CuGaxB1−xS2 (x = 0.125) in I-42d, random substitutional alloy by HSE06 -> calculated bandgap bowing coefficient b 0.07 eV
ZnSnxSi1−xP2 (x = 0.125) in I-42d, random substitutional alloy by HSE06 -> calculated bandgap bowing coefficient b 0.35 eV
(InxLu1−x)2O3 (x = 0.75) in Ia-3, random substitutional alloy by HSE06 -> calculated bandgap bowing coefficient b 0.42 eV
CuInxB1−xSe2 (x = 0.25) in I-42d, random substitutional alloy by HSE06 -> calculated bandgap bowing coefficient b 2.40 eV